Computed values

Formula & System & Method & Remark & RA_↑ [fΩ m²] & Specific resistance for spin-down electrons [fΩ m²] \\
\hline
Mn substituting for Al at the Σ3 (111)[1-10] symmetric tilt grain boundary in CsCl-type RuAl & 3.24 solute atoms per nm² & PBEsol + Landauer transport & the same calculation in r2SCAN missed its lab check on pure metals' clean boundaries; the solute hardly binds there; the solute's site lies off the boundary plane; what a magnetic solute adds depends strongly on the functional; may not be converged & 3.48 & 3.07 \\
Mn at the Σ7 (111) twist grain boundary in fcc Cu & solute in place of Cu, solute density per area 2.58 nm⁻² & r2SCAN + Landauer transport & this method missed its lab check on pure metals' clean boundaries; the solute changed the boundary's structure; the functionals differ widely on the added resistance; what a magnetic solute adds depends strongly on the functional; may not be converged & 0.222 & 0.429 \\